GAM predicts that monoclinic La₃IrPt₂ (C2/m) has a computed band gap Eg of 0.00 eV.
optB88-vdW predicts that a (100)-oriented surface of monoclinic Ca₃PdZn₈ (C2/m) (8.7 Å slab) has an electronic density of states near the Fermi level (within about 0.2 eV) of 0.496 states/eV per atom.
r²SCAN gives Ga3B2P3Sb2 (R3m) a ΔHf of -0.03 eV/atom.
HISS gives the (010) surface of Pb4SnSe2Te3 (C2/m) (6.7 Å film) a computed band gap Eg of 0.00 eV.